According to r2SCAN+rVV10, the Pbca-Hf0.5Zr0.5O2 (011) surface (long axis a, with water at a chemical potential of -1.0 eV from a free molecule's energy at 0 K, lowest termination found) (remark: not checked against measurements) has a water areal density of 8.2 H2O per nm².